Simulation summary

Calculations on a Ga atom (with a share of the trapped electrons; neighbours O at 1.84, 1.84 and 1.89 Å; nearest metal In at 2.59 Å; 1.61 Å from the defect) at an O vacancy (charge 0; the missing O was bonded to 1 In, 1 Ga and 1 Zn; nearest metals Ga at 1.6 Å, Zn at 1.8 Å, In at 2.0 Å, Zn at 3.4 Å and Ga at 3.5 Å) in amorphous In-Ga-Zn-O (In:Ga:Zn = 1:2:1) with LAK on r2SCAN geometries (remark: such values missed their lab check; a learned potential made the glass) yield a ⁷¹Ga QCC (C_Q) of 11.5 MHz and a quadrupole asymmetry parameter η of 0.66.

With r²SCAN, we obtain for a Ta<sub>i</sub> center in 4H-SiC (net magnetization 1 μB (q = +4), 0 μB (q = +3)) (remark: the same atoms are lower as another defect; an unsure charge correction; one charge would lose its carrier to a band; such energies were too low in their lab check) a vertical emission energy for radiative electron capture at charge state +4 of 2.24 eV and a Franck-Condon photoionization energy for hole release from charge +4 of 0.37 eV.

Calculations on H<sub>i</sub>-H<sub>i</sub> in alpha-Al<sub>2</sub>O<sub>3</sub> (charge -1, spin 1/2, about C1 symmetry, nucleus: O with 4 Al at 1.86 to 2.11 Å and 1 H at 2.02 Å, 2.02 Å from the atom with the most spin) with PBEsol on HSE06 geometries (remark: this charge is never the stable one) yield a ¹⁷O A<sub>iso</sub> of -37.0 MHz, a ¹⁷O anisotropic HFCC A<sub>aniso</sub> (A∥ = A<sub>iso</sub> + 2A_aniso) of -10.9 MHz, a ¹⁷O C<sub>Q</sub> of 1.84 MHz and a Voronoi spin population of the atom of 0.063 electrons.

With scalar-relativistic r2SCAN, we obtain for the isolated neutral Be–W diatomic system (lowest state found, φ defined by V(r) = (Z_1Z_2e²/4πε_0r)φ(r)) (remark: not checked against measurements; lacks spin-orbit coupling, which matters here) a screening function at an interatomic distance of 2.2 Å of -0.000744.